Simulation summary

adsorbate-free Cu(111), surface Cu atom (bonded to 9 Cu, and to O of the adsorbate; 0.1 Å above the adsorbate-free surface's top heavy atom) beside intact adsorbed Co(CO)3(NO), coverage 1.14 per nm²
functional: r2SCAN+rVV10
shortest bond length Cu-Cu: 2.46 Å
longest bond length Cu-Cu: 2.64 Å
bond length Cu-O (to the adsorbate): 2.03 Å